DFT results

Q: What does HSE06 (partly with r²SCAN force constants) + T-matrix and Boltzmann transport give for Cl on C's site in C in Fd-3m (charge +1, no free-carrier scattering, 1e20 defects/cm³) (remark: the same calculation in r2SCAN missed its lab check on dopants that give free carriers; from a small supercell, whose images affect the defect strongly)?
A: The lattice thermal conductivity reduction at 300 K is 80 % and the defect contribution to the thermal resistivity at 300 K is 1.5 m K/kW.